At the r²SCAN+rVV10 level, a slab model of the orthorhombic Pca21 ZrO2 (010) surface (free-standing, 2 cation layers) (polar axis: c, surface substitution: one O by 2 F, substitutions per face: 2, cell area: 27 Å²) (remark: not checked against measurements; it may have no barrier to the lower form; only metastable) shows a spacing between cation layers 1 and 2 (counted from the surface, mean of both faces) of 2.362 Å. According to r²SCAN+rVV10, a freestanding (100)-oriented nonpolar Pbcn Hf0.5Zr0.5O2 thin film with a thickness of 6 cation layers (cations ordered in alternating Hf and Zr planes, 1 HF added to each face of the 30 Å² surface cell, Miller indices for a 4.9 × 5.7 × 5.2 Å cell) (remark: not checked against measurements) has a spacing between cation layers 1 and 2 (counted from the surface, mean of both faces) of 2.442 Å, a spacing between cation layers 2 and 3 (counted from the surface, mean of both faces) of 2.492 Å and a spacing between cation layers 3 and 4 (counted from the surface, mean of both faces) of 2.468 Å. According to r²SCAN+rVV10, a free-standing (100) film of 4 cation layers cut from cubic (fluorite, Fm-3m) CeO2 (bare) (remark: not checked against measurements) has a spacing between cation layers 1 and 2 (counted from the surface, mean of both faces) of 2.752 Å and a spacing between cation layers 2 and 3 (counted from the surface, mean of both faces) of 2.735 Å.